Calculated properties

LuSc2Ga2N5 (space group R-3m) | PET-OMAD-S (machine-learned potential) | ΔE_f: -1.21 eV atom⁻¹
ScInO3 (space group Pmn21) | HSE06 (remark: doubtful: it includes the strain energy of another functional's geometry) | ΔE_f: -2.46 eV atom⁻¹
AgHg2InSeS3 (space group Cm) | r²SCAN+SOC | ΔE_f: -0.42 eV atom⁻¹
SiC3O8 (space group C2) | PBEsol | ΔE_f: -1.42 eV atom⁻¹